When thermal ALD cycle Pt(CH₃)₂(CO)₂/purge/1,3-cyclohexadiene/purge for Pt growth on Pt(111) (doses: 10 Pa for 2 s then 100 Pa for 10 s, with 5 s purges, chd: 1,3-cyclohexadiene) is calculated with a mean-field microkinetic model on rev-vdW-DF2 (worse than guessing on published processes) (remark: this model missed its lab check; the model has no sink for the precursor's carbon, so any that stays limits growth; self-limited growth, with solid C favoured; the cycles swing, perhaps falsely, and their mean is taken), the net number of Pt atoms deposited per unit area per cycle at 100 °C is 0.22 atoms/nm².